{"formula": "MoS2Se2V", "sg": "P-6m2", "case": "biaxially strained by +2.4% in the (0001) plane", "xc": "r²SCAN+rVV10", "highest spin moment of any atom [μB]": 1.094}
{"formula": "ordered Na0.5Li0.5FeF3", "sg": "Amm2", "case": "uniaxial [100] strain of -1%", "xc": "DFT (PBEsol)", "highest spin moment of any atom [μB]": 3.641, "ΔE vs. the undeformed cell [meV atom⁻¹]": 0.431, "longitudinal stress in uniaxial tension (+) or compression (−) [GPa]": -1.042}
{"formula": "BaMnPSb", "sg": "I4/mmm", "xc": "DFT (PBEsol)", "highest spin moment of any atom [μB]": 3.160}
{"formula": "NiSc3Si3", "sg": "C2/m", "xc": "DFT (PBE)", "highest spin moment of any atom [μB]": 0.000}
{"formula": "HfS4V", "sg": "P2_1/m", "xc": "WC", "highest spin moment of any atom [μB]": 1.069}
{"formula": "MnNbO6Sr2", "sg": "I4/mmm", "xc": "PBE+U", "highest spin moment of any atom [μB]": 3.780}
{"formula": "Be2Ti", "sg": "Fd-3m", "case": "at p = 9 GPa", "xc": "hybrid DFT (HSE06)", "highest spin moment of any atom [μB]": 0.918}
{"formula": "NiO4SiZn", "sg": "Pnma", "xc": "DFT (r2SCAN)", "highest spin moment of any atom [μB]": 1.700}